First-principles data

ordered W0.25Mo0.75SeTe (Pm) (+2.25% equibiaxial strain in (001)) was studied in rev-vdW-DF2, where its maximum first-shell bond length around tungsten equals 2.742 Å and its (001) out-of-plane strain equals -1.168 %.

tantalum tungsten molybdenum selenide (TaWMo2Se8) (Pmm2) (+2.25% equibiaxial strain in (010)) was studied in r2SCAN+D3(BJ), where its maximum first-shell bond length around tungsten equals 2.556 Å and its (010) out-of-plane strain equals -0.870 %.

Within PBE+D3(BJ), W3MoSe8 (Imm2) (+0.8% biaxial strain in the (010) plane) is found to have a maximum first-shell bond length around tungsten of 2.541 Å and a (010) out-of-plane strain of -0.307 %.

Within PBE, VW3Ge4Si4 (Imm2) is found to have a maximum first-shell bond length around tungsten of 2.770 Å.

ordered W0.5Mo0.5 (Cmme) (at 6 gigapascals) was studied in PBEsol, where its maximum first-shell bond length around tungsten equals 2.720 Å and its ΔV/V equals -1.876 %.

Within r2SCAN, TiW2NbSi4 (Pmm2) (+2% uniaxial strain along [010]) is found to have a maximum first-shell bond length around tungsten of 3.091 Å and an avg. transverse strain ε_T of -0.758 %.

Within r2SCAN+D3(BJ), ordered W0.25Mo0.75S2 (Pmm2) (-1% equibiaxial strain in (010)) is found to have a maximum first-shell bond length around tungsten of 2.397 Å and a (010) out-of-plane strain of 0.393 %.

Within PBE, ordered NbW0.5Mo1.5 (Cmm2) is found to have a maximum first-shell bond length around tungsten of 3.245 Å.